hybrid DFT (HSE06) predicts that the (C(Si) + v(Si)) complex in Si (charge -1, spin 1/2, about Cs symmetry, nucleus: Si with 3 Si at 2.37 to 2.49 Å, 3.66 Å from the atom with the most spin, mean of 2 alike) has a ∫(ρ↑ − ρ↓) dV over the atom's Voronoi cell of 0.026 electrons, a s-orbital spin population in the atom's PAW sphere of 0.003 electrons, a l = 1 component of the spin population in the atom's PAW sphere of 0.003 electrons and a N_d↑ − N_d↓ in the atom's PAW sphere of 0.002 electrons.